Computed values

Task: estimate the r²SCAN+rVV10 result for NiNbP2 (space group P63/mmc).
Answer: formation enthalpy -0.83 eV per atom

Q: What does DFT (r2SCAN) give for a neutral Ga-site vacancy ($\mathrm{V_{Ga}}$) in BaSrPd$_2$Ga$_2$ (space group #164) (24-atom host supercell)?
A: The mean outward displacement of first-shell atoms from the defect site is 0.169 Å and the max. displacement of host atoms is 0.171 Å.

Q: What does DFT (r2SCAN) give for Ga substituting for Al (site 2 of 3) in Pt2NiAl3 (space group R3m) (4.76% Ga)?
A: The lattice parameter a is 4.048 Å, the lattice parameter c is 20.87 Å, the doped-site bond distance d$_{avg}$, averaged over the 10 nearest neighbours is 2.764 Å and the change in average atomic volume is 0.035 %.

Q: What does DFT (PBEsol) give for a (1 1 1)-oriented Ca$_6$Mg$_2$N surface (space group #225) (11.8-Å-thick slab)?
A: The electronic DOS in a window of about ±0.2 eV centered on the Fermi energy is 0.939 states/eV per atom.

Task: estimate the r²SCAN+SOC result for SrMgPt$_2$Sn (space group #119).
Answer: electronic DOS in a window of about ±0.4 eV centered on the Fermi energy 0.448 states/eV per atom

Q: What does DFT (r2SCAN) give for S substituting for I ($\mathrm{S_{I}}$) in Cs$_2$LiCrI$_6$ (space group #164) (site fraction 1/18)?
A: The lattice parameter a is 8.161 Å, the lattice parameter c is 6.947 Å, the doped-site bond distance d$_{avg}$, averaged over the 2 nearest neighbours is 2.365 Å and the change in average atomic volume is -1.058 %.

Q: What does MS-PBEl give for a (1 1 0)-oriented Nb$_4$N$_5$ surface (space group #87) (19.3-Å-thick slab)?
A: The E$_{vac}$ − E$_F$ is 3.22 eV.

Q: What does optB88-vdW give for Si substituting for Al (next to 9 Al and 3 Cu) in CoCuAl4 (space group P3m1) (1 in 16) (remark: doubtful: it includes the strain energy of another functional's geometry)?
A: The energy of substitution is 0.67 eV.

Task: estimate the DFT (PBEsol) result for a (0 0 1)-oriented MnAlSi surface (space group #129) (17.1-Å-thick slab).
Answer: E$_{vac}$ − E$_F$ 4.66 eV

Task: estimate the r²SCAN+rVV10 result for a (1 0 1)-oriented Rb$_2$ZrCl$_4$Br$_2$ surface (space group #87) (17.9-Å-thick slab) (remark: doubtful: it includes the strain energy of another functional's geometry).
Answer: γ$_{surf}$ 0.13 J m-2

Q: What does DFT (PBEsol) give for a neutral Li interstitial ($\mathrm{Li_{i}}$) in LaZr$_2$NbO$_8$ (space group #82) (24-atom host supercell)?
A: The total spin moment m$_s$ of the cell is 1 Bohr magnetons and the maximum spin magnetic moment on a single atom is 0.254 Bohr magnetons.

Q: What does PET-OMat-S (machine-learned potential) give for Zr4Sn4Fe2CoNi (space group P4)?
A: The cell volume per atom is 18.1 Å3/atom.

Task: estimate the PET-OMat-S (machine-learned potential) result for ZrMoO$_5$ (space group #15) (remark: doubtful: it relaxed to a cell whose proportions differ from the given one's by over 8%).
Answer: polycrystalline shear modulus in the Voigt-Reuss-Hill approximation 17.69 GPa, Young's modulus (Voigt–Reuss–Hill average) 47.80 GPa and Voigt-Reuss-Hill Poisson ratio ν$_{VRH}$ 0.351

Q: What does DFT (r2SCAN) give for La$_2$Au$_4$GaGe$_3$ (space group #115)?
A: The lattice parameter a is 4.440 Å and the lattice parameter c is 10.62 Å.

Task: estimate the DFT (r2SCAN) result for Mg$_2$SnGeO$_6$ (space group #12) (remark: doubtful: the cell and its end members may not have kept one structure).
Answer: formation energy referenced to the Cmcm phases of MgGeO$_3$ and MgSnO$_3$ 12.05 meV/atom

Q: What does hybrid DFT (HSE06) give for HfTi$_4$NbN$_6$ (space group #99)?
A: The electronic DOS in a window of about ±0.4 eV centered on the Fermi energy is 0.312 states/eV per atom.

Task: estimate the HISS result for a (0 0 1)-oriented LaCrS$_3$ surface (space group #62) (19.4-Å-thick slab).
Answer: maximum spin magnetic moment on a single atom 3.042 Bohr magnetons

Task: estimate the HSE03 result for V$_2$WSi$_6$ (space group #21).
Answer: electronic DOS in a window of about ±0.4 eV centered on the Fermi energy 0.313 states/eV per atom

Q: What does DFT-LDA give for Pd substituting for Pt in LiBa2PtO6 (space group Fm-3m) (1 in 4)?
A: The electronic DOS in a window of about ±0.4 eV centered on the Fermi energy is 0.819 states/eV per atom.

Q: What does DFT (r2SCAN) give for Bi3Te2Se2 (space group C2/m)?
A: The formation enthalpy is -0.27 eV per atom.

Task: estimate the AM05 result for MgIn2Te4 (space group Ama2).
Answer: computed electronic band gap 0.56 eV

Q: What does DFT (r2SCAN) give for a neutral Sr-site vacancy ($\mathrm{V_{Sr}}$) in Sr$_2$ZrTiO$_6$ (space group #87) (30-atom host supercell)?
A: The mean outward displacement of first-shell atoms from the defect site is 0.069 Å and the max. displacement of host atoms is 0.290 Å.

Q: What does DFT (r2SCAN) give for Rh$_2$Pt$_4$In$_7$Sn (space group #6)?
A: The mass per unit volume is 10.87 g/cm³, the ⟨d$_{NN}$⟩ is 2.696 Å, the lattice parameter a is 7.211 Å, the unit-cell edge length b is 4.185 Å, the lattice parameter c is 9.957 Å and the conventional unit-cell parameter β is 104.0 °.

Q: What does r²SCAN+D3(BJ)-ATM give for the (100) surface of YZn2Ga2 (space group I4/mmm) (8.1 Å film)?
A: The E$_{vac}$ − E$_F$ is 4.20 eV.

Task: estimate the hybrid DFT (HSE06) result for Ga$_7$As$_5$Sb$_2$ (space group #1).
Answer: computed width of the largest electronic gap close to E$_F$ 0.858 eV and computed E$_{LUMO}$ − E$_{HOMO}$ 0.858 eV

Task: estimate the hybrid DFT (HSE06) result for the (101) surface of Ti4MoIr5 (space group P4/mmm) (8.5 Å film) (remark: doubtful: it includes the strain energy of another functional's geometry).
Answer: γ$_{surf}$ 2.78 J m-2

Task: estimate the PET-OMat-S (machine-learned potential) result for Sc$_6$AsSe$_5$ (space group #12).
Answer: cell volume per atom 20.7 Å3/atom

Q: What does DFT-LDA give for a neutral Rb-site vacancy ($\mathrm{V_{Rb}}$) in RbMgAuTe$_2$ (space group #12) (30-atom simulation cell, with respect to the elemental phases) (remark: doubtful: it includes the strain energy of another functional's geometry)?
A: The defect formation enthalpy ΔH$_f$ is 3.09 eV.

Task: estimate the BLYP result for a (11-20)-oriented RuNi$_2$Cu surface (space group #160) (5.1-Å-thick slab) (remark: doubtful: it includes the strain energy of another functional's geometry).
Answer: γ$_{surf}$ 1.79 J m-2

Task: estimate the DFT (r2SCAN) result for a neutral Al interstitial ($\mathrm{Al_{i}}$) in LaGa$_3$Al (space group #107) (25-atom host supercell).
Answer: max. displacement of host atoms 0.559 Å

Q: What does DFT (r2SCAN) give for Sb substituting for S (site 3 of 4) in Pb4Sn3S4Se3 (space group Cm) (1 in 12) (remark: doubtful: it includes the strain energy of another functional's geometry)?
A: The energy of substitution is 1.97 eV.

Task: estimate the r²SCAN+SOC result for the (11-20) surface of AuAgCuIn (space group P3m1) (7.5 Å film).
Answer: electronic DOS in a window of about ±0.2 eV centered on the Fermi energy 0.333 states/eV per atom